We ran DFT-r2SCAN on Cr5GeB2 (I4/mcm, No. 140) and found that its theoretical Eg is 0.0 eV.